Formula & Symmetry & Case & Functional & Result \\
\hline
Ta₇Mo & I4/mmm & +0.5% equibiaxial strain in (001) & PBEsol & DOS near EF (about ±0.2 eV) 1.186 states/eV per atom; elastic strain energy 0.830 meV/atom; avg. in-plane stress (+ = tension) 1.400 GPa \\
CaAgBi & P-6m2 & on the lattice of CaAgSb & r²SCAN & DOS near EF (about ±0.2 eV) 0.255 states/eV per atom \\
NbCrPt₆ & P4/mmm & - & r²SCAN & DOS near EF (about ±0.2 eV) 0.690 states/eV per atom; spin polarization around the Fermi energy 44.85 %; highest spin moment of any atom 3.554 Bohr magnetons \\
InTiTe₂ & P4/mmm & - & HSE06 & DOS near EF (about ±0.2 eV) 0.234 states/eV per atom; spin polarization around the Fermi energy 3.90 %; highest spin moment of any atom 1.623 Bohr magnetons \\